Calculated properties

crystal & symmetry & case & method & electronic density of states near the Fermi level (within about 0.2 eV) [states/eV per atom] \\
\hline
CaPtAl4(110) surface & No. 63 & 8.1 Å thick film & r2SCAN+SOC & 0.414 \\